First-principles data

crystal & symmetry & system & theory & remark & result \\
\hline
Ge(111), with one H on each top Ge atom & - & etch step (*Ge)GeF3 + HF(g) + NH3(g) → *GeH + GeF4(g) + NH3(g) (HF breaking the last Ge-Ge back bond, with NH3 as the proton's relay; once the site has reacted with 2 HF), 1.25 nm² cell & r2SCAN+rVV10 & may include the relief of strain in an etched pit & change in the cell's outward dipole (after the step, with any gaseous product gone, from the surface before the step) 0.51 e Å \\
o-hafnium(IV) oxide & Pca2_1, No. 29 & Hf-site W, M_tot = 0 μ_B at q = +2, M_tot = 1 μ_B at q = +1 & DD-r2SCAN & - & transition level above valence band (+2/+1) 3.30 eV; transition level below conduction band (+2/+1) 3.57 eV \\
freestanding (0001)-oriented film of wurtzite GaN (P63mc, 7 cation layers thick) & - & 2×2 slab, 3 OH⁻ on the positive face and 3 H⁺ on the negative face, 1 In on the Ga sublattice per 35 Å² cell, in the outermost cation layer next to the OH⁻-covered face & r2SCAN+rVV10 & not checked against measurements; sensitive to the arrangement of H & change on doping in the vacuum-level step (polarization's positive face minus polarization's negative face) 0.11 eV \\
nitrogen vacancy (V_N) in the vicinity of the Si3N4/GaN(1-100) interface & - & 3-coordinated site (all Si) in amorphous Si3N4, 5.2 Å away from interface 2 & DFT-HSE06 & one site in one model; a metastable level; its rebonding leaves an atom further out short of a bond; this method missed its lab check & transition level above valence band of GaN (+3/+2) 2.81 eV; transition level below conduction band of GaN (+3/+2) 0.40 eV; transition level above valence band of amorphous Si3N4 (+3/+2) 1.89 eV; transition level below conduction band of amorphous Si3N4 (+3/+2) 2.56 eV; transition level above valence band of GaN (+2/+1) 2.25 eV; transition level below conduction band of GaN (+2/+1) 0.96 eV \\